DFT results

CdCoOS, (100)-oriented film, about 11 Å thick (on the ordered crystal's own axes), with Ca for the outermost Cd
functional: HSE06
remark: doubtful: the cells may differ in a second way, such as a distortion that only some of them made, so their differences needn't come from the stated change
largest single-site spin moment (m_max): 2.520 μB